Simulation summary

Sr2CrFeO5 (Fmm2) by PBE+U -> net magnetic moment μ 0.0 μB per atom